Computed values

AgPtSrBa (Amm2, orthorhombic)
functional: r2SCAN meta-GGA
Ba 5p orbital occupancy per atom: 6.0
centre of gravity of the occupied Ba 5p states with respect to the Fermi energy: -14.08 eV
Pt 5d orbital occupancy per atom: 9.5
centre of gravity of the occupied Pt 5d states with respect to the Fermi energy: -2.54 eV
Ag 4d orbital occupancy per atom: 9.9
centre of gravity of the occupied Ag 4d states with respect to the Fermi energy: -5.21 eV

Ag2Rh2La3Si4 (Immm, orthorhombic)
functional: r2SCAN meta-GGA
La-5d N(EF) per eV per La atom: 1.03
La-4f N(EF) per eV per La atom: 0.086
Rh-4d N(EF) per eV per Rh atom: 0.48
Ag-4d N(EF) per eV per Ag atom: 0.071
Si-3p N(EF) per eV per Si atom: 0.33

Ca3Ru4Ge4 (I-43m)
functional: r2SCAN meta-GGA
Ru 4d orbital occupancy per atom: 7.6
centre of gravity of the occupied Ru 4d states with respect to the Fermi energy: -2.33 eV
Ge 4s orbital occupancy per atom: 1.5
centre of gravity of the occupied Ge 4s states with respect to the Fermi energy: -9.07 eV
Ge 4p orbital occupancy per atom: 3.1
centre of gravity of the occupied Ge 4p states with respect to the Fermi energy: -3.11 eV

Pd8Ge2As (C2/m, monoclinic)
functional: r2SCAN meta-GGA
Drude plasma frequency: 4.57 eV
√⟨v_F²⟩: 6.24 ×10⁵ m/s
product of electrical resistivity ρ and carrier mean free path λ: 15.3 ×10⁻¹⁶ Ω m²
minimum plasma frequency: 3.44 eV
largest principal plasma frequency: 5.40 eV
figure of merit ρλ along the optimal transport axis: 12.0 ×10⁻¹⁶ Ω m²